Calculated properties

Compound; Case; Functional; Remark; O 1s XPS binding energy referred to the vacuum level of the surface before adsorption and calibrated to a single measured peak [eV]; O 1s chemical shift referenced to the substrate's own O 1s line [eV]; Initial-state O 1s chemical shift referenced to the substrate signal [eV]; Final-state (screening) contribution to the O 1s binding energy shift from the substrate line [eV]
α-cristobalite SiO2(101) slab with single (Q3) silanols at a coverage of 4.9 nm⁻²; "surface O atom (bonded to H and Si, and to Hf of the adsorbate; level with the adsorbate-free surface's top heavy atom) beside the adsorbed product of the step O-Hf(OEt)3* + H2O → O-Hf(OH)(OEt)2* + EtOH (earlier: Hf(OEt)4 monomer binds at O-H and loses OEt as EtOH), surface concentration Γ = 0.61 nm⁻²"; r2SCAN ΔSCF on r2SCAN+rVV10 geometries; "its lab check passed, but had no case like this; the product may have lower forms"; 539.47; 1.49; 1.21; 0.28